{"formula": "MnPdF6", "sg": "R-3", "xc": "r²SCAN+U", "ρ [g/cm^3]": 4.55, "ΔE vs. competing phases [meV/atom]": -12}